free-standing (010) slab of monoclinic (P21/c) Hf0.5Zr0.5O2 with 12 cation layers, alternately stacked hafnium and zirconium planes, uncoated by r2SCAN on r2SCAN+rVV10 geometries (remark: not checked against measurements) -> surface energy σ (mean of both faces) 1.49 J m-2, energy difference E − E_m (m: bulk monoclinic P21/c phase) 205.3 meV per cation, abs(E_vac(top face) − E_vac(bottom face)) 0.08 eV
free-standing (010) slab of monoclinic (P21/c) HfO2 with 6 cation layers, each face losing 1 O per 26 Å² and gaining 2 F for every O lost by PBEsol on r2SCAN+rVV10 geometries (remark: not checked against measurements) -> surface energy σ (mean of both faces, relative to the crystal and free HF and H2O at 0 K) 0.31 J m-2, relative energy ΔE with the bulk m-phase (P21/c) and isolated HF and H2O at 0 K as reference states 83.8 meV per cation, reaction energy ΔE_r of the pristine film with HF, releasing H2O, per O replaced by 2 F (negative if favourable) -1.928 eV, abs(E_vac(top face) − E_vac(bottom face)) 0.00 eV
free-standing (100) slab of monoclinic (P21/c) ZrO2 with 6 cation layers, 2-by-1 cell, both faces clean by one-shot HSE06 on r2SCAN+rVV10 orbitals and geometries (remark: not checked against measurements) -> surface energy σ (mean of both faces) 1.63 J m-2, energy difference E − E_m (m: bulk monoclinic P21/c phase) 468.5 meV per cation
a free-standing (001) film of 6 cation layers cut from brookite (Pbca) TiO2, indexed on a 9.2 × 5.4 × 5.1 Å cell, bare by r2SCAN on r2SCAN+rVV10 geometries (remark: not checked against measurements) -> surface energy σ (mean of both faces) 1.15 J m-2, abs(E_vac(top face) − E_vac(bottom face)) 0.00 eV